Computed values

r2SCAN+rVV10 gives TlSbO2 (C2/c, No. 15) a bulk modulus of 28 GPa.
r²SCAN gives CoZn3 (R3, No. 146) a density of 8.18 g/cm³, an energy above competing phases of 51 meV/atom, a cohesive energy of 2.30 eV/atom and a states at Fermi level of 0.47 per eV per atom.